Simulation summary

Q: What does DFT-PBEsol give for tetragonal In2Pd(100) surface (I4/mcm) (9.8 Å thick film)?
A: The work function is 4.01 eV.